Calculated properties

Calculations on Na on the Ga site (NaGa) in wurtzite GaN [P63mc, hexagonal] (defect charge -2, point group C3v) with HSE06 at r²SCAN's lattice yield an interatomic distance d_Na–N from the defect Na, averaged over 4 adjacent N atoms of 2.200 angstrom.